Computed values

gas-phase reaction VO(OEt)3 → VO(OEt)2 + OEt by PBE0-D3(BJ) (remark: not checked against measurements) -> bond strength as the dissociation enthalpy at T = 298 K 334.2 kJ/mol, reaction entropy ΔSr (298 K, 1 bar) 190 J/(mol K)